Simulation summary

MoAl5 [P6322] | DFT-r2SCAN | slope of ω(P) for the highest-energy phonon: 4.4 cm-1/GPa | mode Grüneisen parameter of the highest-frequency phonon: 1.39 | γ_min for phonon modes with ω ≥ 50 cm-1: 1.1 | bulk modulus B: 133 GPa
NaSmS2 [R-3m], electrons | DFT-HSE06 | Seebeck coefficient (1e+18 cm⁻³ doping, 900 K): -672 uV/K | Seebeck coefficient (1e+19 cm⁻³ doping, 900 K): -474 uV/K | Seebeck coefficient (1e+20 cm⁻³ doping, 900 K): -280 uV/K | Seebeck coefficient (1e+21 cm⁻³ doping, 900 K): -114 uV/K